1. Mg2Ga2SeS4 (P3m1), (11-23) surface: r2SCAN+rVV10 (remark: perhaps lowered by a distortion) γ_surf 0.70 J m-2
2. Sn3AuBa (I4mm), (110) facet: r²SCAN γ_surf 0.57 J m-2
3. Pd4Ca2As3 (I-4m2), (107) facet: GGA-PBEsol γ_surf 0.94 J m-2
4. In2Sr4N (I41/amd), (112) facet: r²SCAN γ_surf 0.62 J m-2
5. C14 Be2Fe, (11-22) facet: r²SCAN γ_surf 2.94 J m-2
6. AlIn3P4 (P-43m), (210) facet: r²SCAN γ_surf 1.04 J m-2
7. Ga3AsTe3 (Cm), (310) facet: r2SCAN+rVV10 γ_surf 0.57 J m-2
8. L12 GaPt3, (110) facet: r²SCAN γ_surf 1.84 J m-2
9. D03 W3Ta, (110) facet: r2SCAN+rVV10 γ_surf 3.75 J m-2
10. ZnSe (P63mc), (11-23) facet: r2SCAN+rVV10 (remark: perhaps lowered by a distortion) γ_surf 0.68 J m-2 [experimental value: ZnSe (F-43m): surface energy = 0.6 J/m² ((110) face, fracture energy, fracture experiments)]
11. Pt2Ta (Immm), (015) facet: r²SCAN γ_surf 2.52 J m-2
12. MgCu2O4 (I41/amd), (103) facet: r2SCAN+U+rVV10 γ_surf 1.26 J m-2
13. pyrite-type GeN2 (Pa-3), (320) surface: r2SCAN+rVV10 (remark: may be polar) γ_surf 2.95 J m-2
14. NbSe5 (Cmcm), (041) facet: rev-vdW-DF2 γ_surf 0.26 J m-2
15. Sn2Te5 (C2/m), (10-1) facet: r2SCAN+rVV10 γ_surf 0.27 J m-2
16. Fe4Pt (I4/m), (101) surface: r²SCAN γ_surf 2.31 J m-2